Relaxed structures from a DFT study of interstitial Ga near the interface of amorphous HfO2 on amorphous InGaZn4O7

They can include metastable forms and reference structures, such as a clean host or a free molecule. Learned potentials proposed many of the starting structures, and made any amorphous part.

A periodic cell (Ga12Hf40In11O157Zn44, charge +2, net moment 1 μB), relaxed in r2SCAN:
264
Lattice="11 0 0 0 11 0 0 0 26.5684" pbc="T T T"
O 4.333 8.573 0.091
O 2.833 6.479 0.643
O 10.792 7.021 0.571
In 1.243 2.506 0.773
O 9.684 9.403 0.891
Zn 5.749 1.7 1.091
Zn 7.145 7.057 1.06
O 6.686 8.976 1.079
Zn 0.136 10.701 1.115
O 6.056 5.39 1.317
O 1.184 4.455 1.409
Zn 2.83 8.357 1.437
In 8.014 10.482 1.483
O 5.053 10.926 1.485
O 1.803 9.911 1.646
Zn 4.345 6.068 1.867
Zn 3.239 0.095 2.128
O 10.708 1.458 2.078
Zn 9.98 7.85 2.208
O 2.525 1.889 2.351
Zn 6.826 4.144 2.586
Zn 5.409 9.36 2.708
O 5.609 2.624 2.79
O 8.738 3.823 2.837
O 8.21 7.028 2.823
O 4.245 7.787 2.874
O 7.837 0.815 3.05
Ga 9.196 2.079 3.051
Zn 1.417 5.211 3.105
In 3.645 3.223 3.549
O 3.444 5.376 3.488
O 0.053 6.548 3.577
Zn 0.951 1.894 3.672
O 10.217 9.192 3.946
O 4.176 10.789 3.978
Zn 5.886 1.036 4.088
In 9.11 5.517 4.079
O 6.671 9.054 4.244
O 1.627 3.607 4.305
O 6.822 5.249 4.26
Ga 6.74 7.16 4.286
O 2.236 8.426 4.535
Ga 3.559 6.984 4.585
O 10.098 1.886 4.692
Ga 0.45 7.989 4.698
Zn 10.38 10.958 4.821
Zn 8.466 9.046 4.999
O 1.414 0.364 5.053
Ga 2.884 10.116 5.079
O 4.727 2.709 5.252
Zn 5.79 4.249 5.459
O 5.191 7.234 5.469
O 8.168 7.172 5.688
Zn 1.129 4.744 5.834
O 10.083 5.017 5.865
O 6.214 0.319 5.989
O 2.498 6.141 6.143
Zn 5.586 9.352 6.171
O 9.046 10.454 6.194
Zn 9.745 3.101 6.273
O 0.134 7.915 6.507
Ga 1.345 1.46 6.6
Zn 4.804 1.497 6.732
O 3.54 9.577 6.746
Ga 7.821 0.682 6.902
O 8.024 2.555 6.939
O 0.676 3.13 6.919
Zn 6.45 6.714 7.066
O 5.487 4.902 7.213
O 2.991 1.175 7.361
In 9.553 6.606 7.362
Zn 2.029 7.697 7.505
Zn 10.504 9.627 7.454
O 0.134 0.5 7.609
Zn 3.647 5.33 7.57
O 6.339 8.527 7.85
O 7.775 5.671 8.245
In 6.822 3.643 8.393
Ga 2.822 10.517 8.367
O 5.348 2.113 8.507
O 1.437 9.254 8.603
O 7.693 0.266 8.681
O 10.791 5.6 8.741
O 9.51 8.429 8.69
Zn 0.74 3.92 8.751
O 3.471 6.966 8.782
O 2.688 4.193 8.936
Zn 4.788 8.376 9.072
Zn 3.434 2.403 9.224
Ga 0.337 0.978 9.389
O 4.292 10.248 9.522
Zn 5.822 0.551 9.582
In 7.819 9.347 9.68
O 2.139 0.804 9.769
O 10.747 2.634 9.803
In 6.885 6.207 10.068
O 5.332 4.888 10.228
In 0.074 9.002 10.317
O 10.173 10.923 10.303
Zn 8.338 1.375 10.398
O 7.485 3.19 10.437
In 3.31 5.602 10.489
Ga 10.472 5.931 10.504
O 6.183 8.078 10.559
O 0.761 7.154 10.949
O 4.155 2.067 11.046
O 8.666 6.117 11.075
O 7.018 10.994 11.062
Zn 5.651 3.302 11.407
O 9.05 8.886 11.431
In 3.409 10.987 11.478
Zn 8.655 4.203 11.694
O 10.635 4.55 11.74
Zn 10.886 2.599 11.751
O 1.634 9.832 11.858
O 3.808 7.033 11.963
O 2.428 4.618 12.154
Zn 2.16 8.014 12.184
Zn 9.461 10.653 12.195
O 9.161 1.634 12.281
Ga 5.307 8.013 12.338
Zn 2.83 2.655 12.412
O 4.818 9.754 12.509
Zn 8.464 7.5 12.624
Zn 6.457 10.805 12.913
O 1.099 1.808 12.971
Zn 0.719 5.41 13.149
O 5.232 3.969 13.224
O 6.61 7.056 13.238
O 3.797 0.908 13.45
O 8.269 4.106 13.582
Zn 3.59 5.022 13.717
O 1.451 7.14 13.743
Zn 1.081 10.872 13.678
O 6.61 1.599 13.793
O 10.238 9.988 13.843
Ga 8.331 2.27 13.866
Zn 6.566 5.133 13.888
O 9.615 6.702 13.946
O 7.22 9.569 14.249
O 3.002 3.15 14.423
Zn 10.829 8.157 14.352
Zn 4.111 10.242 14.576
Hf 4.863 2.204 14.705
O 10.976 4.272 14.661
O 4.557 8.239 14.756
O 2.195 9.709 14.847
Hf 1.166 2.672 14.994
O 9.355 1.538 15.2
Hf 9.303 5.255 15.338
Hf 2.625 7.709 15.4
Hf 8.783 10.326 15.37
O 3.114 5.74 15.45
O 7.26 5.925 15.544
Hf 6.523 7.876 15.489
O 1.017 0.846 15.614
O 4.794 0.652 16.027
O 5.095 3.739 16.076
O 8.48 8.364 16.125
O 8.175 3.78 16.237
O 0.688 7.89 16.164
O 7.563 0.435 16.56
O 10.306 9.969 16.583
O 1.832 3.301 16.818
Hf 1.35 10.248 16.865
O 5.364 6.521 17.007
O 5.923 9.057 17.038
O 9.793 6.009 17.137
Hf 8.722 2.079 17.217
Hf 3.378 4.627 17.151
O 2.93 8.766 17.17
Hf 6.571 4.71 17.348
Hf 10.113 8.016 17.451
Hf 5.852 0.031 17.675
O 1.949 0.668 18.104
O 10.222 3.489 18.072
Hf 4.478 7.895 18.168
O 10.12 0.993 18.284
O 7.219 2.833 18.327
O 2.953 6.218 18.354
Hf 0.891 2.268 18.492
O 4.872 4.255 18.526
O 0.363 9.345 18.622
O 7.651 5.828 18.749
O 8.77 8.63 18.938
O 7.444 0.236 19.041
O 4.713 9.848 18.97
O 5.07 1.461 19.227
O 2.281 3.769 19.223
Hf 9.535 5.092 19.175
O 0.231 6.789 19.322
Hf 9.318 10.591 19.562
O 5.566 7.36 19.839
Hf 4.144 3.188 20.081
Hf 1.791 5.636 20.088
Hf 7.61 7.612 20.239
Hf 7.155 1.958 20.307
O 8.594 3.607 20.393
Hf 1.017 8.737 20.376
O 0.579 1.94 20.485
O 2.356 10.264 20.607
Hf 4.317 10.931 20.562
O 10.89 4.627 20.738
O 2.661 7.51 20.705
O 8.93 1.099 20.856
O 8.912 6.348 20.95
O 10.813 10.294 21.036
O 5.848 3.388 21.114
O 3.287 1.63 21.182
O 3.498 4.933 21.237
O 8.282 9.484 21.306
O 6.112 0.488 21.469
Hf 9.988 2.716 21.529
Hf 4.621 7.316 21.674
Hf 1.526 0.698 21.831
O 4.69 9.382 21.875
O 6.668 7.889 22.133
O 10.889 7.917 22.056
O 1.32 5.856 22.34
Hf 10.129 5.853 22.478
Hf 6.6 9.933 22.64
O 7.758 2.478 22.712
O 5.646 5.844 22.716
O 1.575 3.099 22.842
Hf 9.851 9.817 22.845
O 10.749 1.068 22.947
Hf 6.427 4.018 22.975
O 1.467 9.678 23.017
Hf 2.79 4.529 23.126
O 10.206 3.882 23.206
O 3.516 7.357 23.387
Hf 1.48 7.649 23.433
O 8.188 5.417 23.485
O 4.504 3.407 23.614
O 8.21 10.796 23.62
O 8.803 8.162 23.75
O 2.316 0.908 23.776
Hf 7.037 7.041 24.082
O 5.638 0.635 24.383
Hf 0.384 2.424 24.453
O 10.902 6.659 24.492
O 6.071 8.907 24.504
Hf 7.67 1.484 24.577
Hf 3.921 1.831 24.845
O 2.39 5.632 24.818
O 10.654 9.66 24.784
Zn 9.01 4.103 24.904
O 7.026 3.51 24.991
Hf 1.714 10.377 24.99
O 9.434 2.057 25.14
O 5.526 6.14 25.3
O 2.011 8.367 25.296
Hf 3.803 7.121 25.441
O 2.204 2.895 25.481
Hf 9.782 8.033 25.625
O 10.847 4.073 25.743
O 3.547 10.972 25.8
O 8.069 7.028 25.937
O 0.712 0.817 26.081
Hf 5.448 10.146 26.06
Zn 5.738 4.394 26.18
Hf 0.977 5.626 26.343
O 4.745 2.746 26.441
O 7.131 0.599 26.505

A periodic cell (Ga12Hf40In11O157Zn44, charge +2, net moment 1 μB), relaxed in r2SCAN:
264
Lattice="11 0 0 0 11 0 0 0 26.5684" pbc="T T T"
O 4.247 8.652 0.168
O 2.858 6.534 0.626
O 10.966 7.135 0.58
O 6.72 8.862 0.739
In 1.208 2.507 0.823
Zn 2.23 8.367 0.901
O 9.615 9.39 0.901
Zn 7.184 6.919 0.971
Zn 10.982 10.785 1.094
Zn 5.703 1.694 1.314
O 6.008 5.357 1.294
O 1.241 4.483 1.396
O 5.043 10.871 1.497
O 1.692 9.991 1.578
In 7.866 10.32 1.598
Zn 4.257 5.979 1.88
Zn 5.123 8.989 1.974
O 10.595 1.518 2.063
Zn 3.207 0.034 2.208
Zn 9.976 7.844 2.236
O 2.446 1.825 2.397
Zn 6.742 4.21 2.682
O 8.186 7.016 2.745
O 5.44 2.817 2.836
O 7.679 0.863 2.962
O 8.629 3.85 3.002
O 4.848 7.485 3.033
Ga 9.078 2.091 3.082
Zn 1.329 5.23 3.119
O 3.335 5.439 3.54
In 3.548 3.196 3.616
O 10.983 6.553 3.598
Zn 0.856 1.872 3.686
O 6.976 9.247 3.77
Ga 6.496 7.367 3.98
O 10.275 9.176 3.951
O 4.09 10.802 4.039
Zn 6.064 0.017 4.087
In 8.971 5.611 4.203
O 1.51 3.611 4.268
O 6.696 5.439 4.297
O 2.322 8.36 4.423
O 10.026 1.824 4.688
Ga 3.615 6.945 4.711
Ga 0.508 7.968 4.692
Zn 10.371 10.917 4.865
Zn 8.491 8.972 4.984
O 1.383 0.319 5.081
Ga 2.845 10.058 5.116
Zn 5.647 4.356 5.412
O 4.341 3.033 5.516
O 5.253 7.536 5.554
O 8.245 7.188 5.733
Zn 1.159 4.722 5.847
O 10.093 5.003 5.893
O 6.137 0.132 6.118
O 2.552 6.129 6.2
O 9.015 10.399 6.206
Zn 9.743 3.081 6.254
O 0.222 7.934 6.512
Ga 1.366 1.428 6.625
Zn 4.802 1.544 6.598
Zn 5.387 9.297 6.614
O 3.37 9.464 6.822
Ga 7.801 0.623 6.932
O 8.025 2.487 6.92
O 0.686 3.098 6.918
Zn 6.607 6.728 6.955
O 5.555 5.008 7.221
O 3.016 1.101 7.363
In 9.627 6.604 7.388
Zn 10.504 9.607 7.485
O 0.137 0.476 7.63
Zn 3.701 5.3 7.623
Zn 2.054 7.708 7.568
O 6.366 8.414 8.084
O 7.859 5.628 8.247
In 6.846 3.639 8.343
O 5.367 2.106 8.433
Ga 2.767 10.501 8.431
O 7.689 0.232 8.71
Zn 0.758 3.906 8.75
O 9.515 8.416 8.725
O 1.398 9.236 8.701
O 10.864 5.616 8.776
O 2.708 4.164 8.939
O 3.449 6.953 8.867
Zn 3.466 2.376 9.177
Zn 4.754 8.323 9.297
Ga 0.316 0.973 9.409
O 4.281 10.232 9.536
Zn 5.804 0.575 9.57
In 7.783 9.321 9.726
O 2.123 0.807 9.789
O 10.751 2.64 9.81
In 6.866 6.237 9.984
O 5.329 4.9 10.229
O 10.157 10.929 10.34
Zn 8.316 1.359 10.409
O 7.474 3.173 10.417
In 0.033 8.992 10.366
In 3.306 5.561 10.518
Ga 10.442 5.92 10.523
O 6.152 8.034 10.722
O 4.168 2.055 11.018
O 0.696 7.152 11.042
O 8.624 6.117 11.067
O 6.973 10.994 11.07
Zn 5.653 3.307 11.384
O 9.012 8.89 11.469
In 3.403 10.987 11.487
Zn 8.602 4.206 11.692
Zn 10.871 2.604 11.76
O 10.584 4.544 11.764
O 1.638 9.82 11.888
O 2.379 4.583 12.146
O 3.783 6.946 12.091
Zn 2.145 7.993 12.208
Zn 9.437 10.66 12.219
O 9.144 1.635 12.291
Zn 2.833 2.644 12.41
Ga 5.256 7.979 12.488
O 4.778 9.744 12.549
Zn 8.421 7.469 12.628
Zn 6.438 10.791 12.917
O 1.089 1.811 12.982
O 5.217 3.966 13.21
Zn 0.682 5.417 13.15
O 6.601 7.04 13.347
O 3.778 0.937 13.44
O 8.255 4.106 13.598
Zn 3.584 5.075 13.659
Zn 1.074 10.87 13.68
O 6.6 1.594 13.798
O 1.424 7.136 13.778
Ga 8.318 2.27 13.872
Zn 6.55 5.106 13.93
O 10.229 9.989 13.858
O 9.592 6.695 13.962
O 7.198 9.571 14.264
O 2.999 3.178 14.441
Zn 10.802 8.155 14.355
Zn 4.099 10.255 14.581
Hf 4.856 2.217 14.69
O 10.972 4.272 14.681
O 4.547 8.229 14.744
O 2.194 9.718 14.864
Hf 1.169 2.678 14.992
O 9.337 1.529 15.208
Hf 9.302 5.252 15.359
O 3.128 5.753 15.426
Hf 2.607 7.715 15.415
Hf 8.761 10.33 15.368
Hf 6.516 7.852 15.517
O 1.008 0.852 15.622
O 7.262 5.905 15.594
O 4.777 0.66 16.02
O 5.114 3.748 16.064
O 8.465 8.364 16.137
O 0.67 7.917 16.181
O 8.184 3.772 16.256
O 7.542 0.441 16.559
O 10.278 9.987 16.598
O 1.827 3.305 16.834
Hf 1.327 10.262 16.87
O 5.357 6.536 17.015
O 5.894 9.066 17.041
Hf 3.384 4.619 17.098
Hf 8.712 2.067 17.223
O 9.796 6.019 17.163
O 2.908 8.771 17.187
Hf 6.57 4.708 17.36
Hf 10.091 8.034 17.457
Hf 5.835 0.034 17.665
O 1.932 0.676 18.117
O 10.219 3.495 18.089
Hf 4.456 7.903 18.182
O 10.115 1.006 18.303
O 7.21 2.836 18.334
O 2.933 6.198 18.308
Hf 0.885 2.283 18.511
O 4.852 4.252 18.512
O 0.32 9.379 18.645
O 7.642 5.827 18.766
O 8.746 8.643 18.945
O 7.442 0.244 19.032
O 4.699 9.856 18.97
O 5.053 1.47 19.226
Hf 9.522 5.09 19.184
O 2.264 3.762 19.261
O 0.251 6.833 19.357
Hf 9.319 10.594 19.562
O 5.568 7.366 19.839
Hf 4.134 3.194 20.072
Hf 1.818 5.661 20.052
Hf 7.604 7.621 20.246
Hf 7.142 1.954 20.301
O 8.578 3.614 20.4
Hf 1.004 8.731 20.376
O 0.561 1.961 20.517
O 2.702 7.545 20.613
O 2.338 10.268 20.591
Hf 4.297 10.939 20.555
O 10.888 4.647 20.752
O 8.914 1.092 20.864
O 8.937 6.375 20.935
O 5.838 3.389 21.112
O 10.807 10.302 21.059
O 3.268 1.635 21.193
O 3.533 5.004 21.198
O 8.27 9.494 21.325
O 6.103 0.484 21.453
Hf 9.949 2.708 21.553
Hf 4.614 7.329 21.664
Hf 1.509 0.688 21.82
O 4.679 9.393 21.861
O 6.661 7.888 22.137
O 10.866 7.962 22.104
O 1.346 5.942 22.328
Hf 10.175 5.845 22.432
O 7.771 2.479 22.718
Hf 6.563 9.953 22.651
O 5.6 5.85 22.756
O 1.64 3.247 22.927
Hf 9.801 9.85 22.851
O 10.746 1.102 22.953
Hf 6.455 4.021 22.958
O 1.54 9.712 23.031
Hf 2.882 4.649 23.113
O 10.216 3.9 23.209
O 8.176 5.428 23.4
O 3.482 7.396 23.374
Hf 1.443 7.704 23.481
O 4.529 3.437 23.635
O 8.177 10.819 23.64
O 2.239 1.003 23.788
O 8.73 8.236 23.826
Hf 7.047 7.015 24.075
O 5.632 0.603 24.315
Hf 0.419 2.47 24.452
O 10.904 6.672 24.517
O 5.907 8.835 24.483
Hf 7.67 1.499 24.644
O 2.459 5.69 24.843
O 10.68 9.625 24.759
Hf 3.897 1.889 24.855
Zn 9.013 4.145 24.896
O 7.048 3.541 24.977
Hf 1.695 10.455 24.987
O 9.44 2.088 25.121
O 5.553 6.146 25.341
Hf 3.895 7.194 25.41
O 2.025 8.424 25.353
O 2.226 2.913 25.573
O 3.54 0.002 25.749
O 10.847 4.098 25.747
Hf 9.767 8.038 25.657
O 8.178 6.818 25.89
Hf 5.468 10.216 25.957
O 0.662 0.86 26.067
Zn 5.755 4.343 26.206
Hf 1.013 5.616 26.317
O 4.852 2.633 26.433
O 7.109 0.53 26.503

A periodic cell (Ga12Hf40In11O157Zn44, charge +3), relaxed in r2SCAN:
264
Lattice="11 0 0 0 11 0 0 0 26.5684" pbc="T T T"
O 4.238 8.66 0.169
O 2.849 6.54 0.625
O 10.965 7.144 0.59
In 1.198 2.513 0.815
O 6.715 8.869 0.755
Zn 2.212 8.374 0.891
O 9.61 9.399 0.916
Zn 7.179 6.924 0.973
Zn 10.987 10.784 1.096
Zn 5.662 1.708 1.3
O 5.999 5.365 1.303
O 1.237 4.484 1.396
O 5.043 10.876 1.519
O 1.68 9.981 1.621
In 7.862 10.35 1.568
Zn 4.242 5.987 1.875
Zn 5.112 8.984 1.967
O 10.582 1.519 2.075
Zn 3.199 0.034 2.208
Zn 9.963 7.846 2.236
O 2.435 1.828 2.395
Zn 6.731 4.214 2.679
O 5.431 2.818 2.839
O 8.179 7.015 2.759
O 7.692 0.833 2.995
O 8.609 3.841 3.034
O 4.822 7.489 3.042
Ga 9.07 2.086 3.098
Zn 1.315 5.229 3.114
O 3.322 5.439 3.543
In 3.534 3.197 3.607
O 10.972 6.546 3.613
Zn 0.845 1.872 3.681
O 6.947 9.225 3.819
Ga 6.467 7.364 3.988
O 10.258 9.17 3.971
Zn 6.049 0 4.079
O 4.073 10.813 4.05
In 8.955 5.616 4.213
O 1.498 3.61 4.268
O 6.681 5.444 4.301
O 2.302 8.358 4.438
O 10.022 1.823 4.703
Ga 3.595 6.944 4.711
Ga 0.49 7.963 4.703
Zn 10.351 10.915 4.868
Zn 8.474 8.965 5.001
O 1.366 0.315 5.08
Ga 2.829 10.059 5.115
Zn 5.625 4.358 5.4
O 4.325 3.034 5.508
O 5.225 7.523 5.566
Zn 1.14 4.716 5.846
O 8.236 7.179 5.756
O 10.072 4.997 5.9
O 6.121 0.134 6.117
O 2.529 6.123 6.199
O 8.995 10.404 6.211
Zn 9.726 3.075 6.268
O 0.204 7.929 6.521
Ga 1.348 1.425 6.622
Zn 4.785 1.543 6.587
Zn 5.369 9.298 6.616
O 3.356 9.468 6.819
Ga 7.779 0.626 6.937
O 8.005 2.493 6.933
O 0.673 3.096 6.919
Zn 6.583 6.729 6.971
O 5.541 5.002 7.208
O 3.001 1.102 7.352
In 9.604 6.601 7.399
Zn 10.483 9.608 7.492
O 0.12 0.475 7.626
Zn 3.69 5.304 7.617
Zn 2.039 7.709 7.575
O 6.343 8.417 8.08
O 7.829 5.633 8.267
O 5.354 2.107 8.42
In 6.814 3.651 8.357
Ga 2.754 10.502 8.427
O 7.669 0.229 8.71
O 9.491 8.413 8.723
O 1.382 9.241 8.694
Zn 0.75 3.903 8.755
O 10.846 5.608 8.768
O 2.699 4.166 8.932
O 3.446 6.953 8.855
Zn 3.454 2.376 9.171
Zn 4.745 8.322 9.321
Ga 0.304 0.971 9.405
O 4.269 10.233 9.527
Zn 5.787 0.588 9.581
In 7.765 9.326 9.735
O 2.112 0.812 9.779
O 10.739 2.637 9.804
In 6.863 6.241 10.023
O 5.334 4.885 10.198
O 10.14 10.928 10.328
Zn 8.31 1.355 10.41
O 7.47 3.171 10.41
In 0.02 8.994 10.368
In 3.31 5.559 10.513
Ga 10.44 5.918 10.52
O 6.156 8.043 10.727
O 4.175 2.046 10.998
O 0.694 7.153 11.019
O 8.629 6.111 11.072
O 6.964 10.998 11.067
Zn 5.652 3.3 11.387
O 9.009 8.889 11.464
In 3.393 10.984 11.483
Zn 8.608 4.197 11.691
Zn 10.869 2.598 11.758
O 10.593 4.539 11.752
O 1.625 9.821 11.87
O 3.78 6.979 12.03
O 2.394 4.578 12.137
Zn 2.134 7.995 12.194
Zn 9.435 10.66 12.222
O 9.14 1.633 12.285
Zn 2.836 2.634 12.406
Ga 5.233 7.985 12.546
O 4.779 9.758 12.537
Zn 8.422 7.477 12.637
Zn 6.439 10.792 12.919
O 1.089 1.804 12.968
O 5.213 3.964 13.199
Zn 0.676 5.411 13.151
O 6.607 7.022 13.331
O 3.774 0.946 13.422
O 8.252 4.098 13.588
Zn 3.571 5.042 13.678
Zn 1.069 10.864 13.678
O 6.598 1.595 13.792
O 1.429 7.126 13.761
O 10.23 9.978 13.849
Ga 8.319 2.265 13.876
Zn 6.55 5.096 13.929
O 9.599 6.686 13.954
O 7.211 9.558 14.246
O 2.992 3.168 14.437
Zn 10.806 8.145 14.356
Zn 4.096 10.258 14.568
Hf 4.854 2.213 14.69
O 10.966 4.261 14.668
O 4.559 8.205 14.68
O 2.201 9.703 14.84
Hf 1.161 2.666 14.987
O 9.345 1.52 15.203
Hf 9.302 5.245 15.358
O 3.122 5.744 15.428
Hf 2.61 7.706 15.401
Hf 8.766 10.319 15.367
Hf 6.524 7.843 15.516
O 1.016 0.834 15.604
O 7.266 5.896 15.588
O 4.771 0.648 16.004
O 5.106 3.744 16.057
O 8.467 8.355 16.136
O 8.181 3.761 16.243
O 0.679 7.898 16.171
O 7.54 0.433 16.548
O 10.29 9.971 16.586
O 1.815 3.296 16.825
Hf 1.338 10.255 16.865
O 5.36 6.541 17.001
O 5.884 9.066 17.02
Hf 3.372 4.61 17.106
Hf 8.709 2.06 17.219
O 9.798 6.011 17.157
O 2.923 8.77 17.161
Hf 6.569 4.702 17.355
Hf 10.104 8.024 17.458
Hf 5.832 0.03 17.657
O 1.931 0.674 18.108
O 10.211 3.487 18.087
Hf 4.457 7.898 18.176
O 10.114 0.996 18.293
O 7.207 2.836 18.327
O 2.933 6.202 18.305
Hf 0.879 2.278 18.506
O 4.85 4.251 18.506
O 0.339 9.369 18.634
O 7.639 5.824 18.755
O 8.754 8.642 18.942
O 7.439 0.246 19.023
O 4.7 9.853 18.963
O 5.051 1.47 19.219
O 2.264 3.767 19.242
Hf 9.517 5.087 19.178
O 0.243 6.829 19.348
Hf 9.311 10.595 19.561
O 5.566 7.364 19.837
Hf 1.813 5.663 20.047
Hf 4.13 3.194 20.069
Hf 7.602 7.622 20.241
Hf 7.136 1.956 20.295
O 8.572 3.614 20.398
Hf 1.002 8.735 20.375
O 0.556 1.961 20.512
Hf 4.295 10.94 20.547
O 2.695 7.543 20.616
O 2.336 10.27 20.593
O 10.883 4.646 20.749
O 8.907 1.094 20.86
O 8.929 6.372 20.929
O 5.834 3.392 21.108
O 10.802 10.303 21.053
O 3.265 1.637 21.186
O 3.523 4.998 21.197
O 8.265 9.495 21.321
O 6.099 0.486 21.45
Hf 9.945 2.71 21.548
Hf 4.61 7.332 21.662
Hf 1.507 0.693 21.816
O 4.678 9.393 21.855
O 6.66 7.886 22.136
O 10.858 7.96 22.105
O 1.338 5.942 22.329
Hf 10.167 5.846 22.425
Hf 6.563 9.952 22.641
O 7.763 2.483 22.72
O 5.589 5.855 22.765
O 1.627 3.24 22.917
Hf 9.8 9.855 22.851
O 10.741 1.101 22.953
Hf 6.445 4.027 22.953
O 1.519 9.715 23.03
Hf 2.867 4.644 23.109
O 10.207 3.901 23.209
O 8.171 5.434 23.401
O 3.478 7.413 23.375
Hf 1.438 7.703 23.478
O 4.519 3.44 23.631
O 8.169 10.821 23.638
O 2.24 1.003 23.785
O 8.728 8.24 23.829
Hf 7.044 7.021 24.076
O 5.619 0.619 24.325
Hf 0.404 2.478 24.447
O 10.902 6.678 24.527
O 5.902 8.846 24.485
Hf 7.663 1.508 24.629
O 2.452 5.699 24.838
O 10.669 9.64 24.768
Hf 3.887 1.895 24.851
Zn 9.002 4.151 24.895
O 7.035 3.547 24.976
Hf 1.685 10.46 24.98
O 9.431 2.09 25.124
O 5.551 6.161 25.352
Hf 3.888 7.201 25.406
O 2.017 8.434 25.355
O 2.209 2.923 25.562
Hf 9.765 8.044 25.656
O 3.529 0.012 25.764
O 10.835 4.104 25.751
O 8.174 6.829 25.897
Hf 5.454 10.224 25.953
O 0.659 0.861 26.079
Zn 5.745 4.357 26.2
Hf 1.005 5.622 26.311
O 4.822 2.661 26.438
O 7.089 0.551 26.507
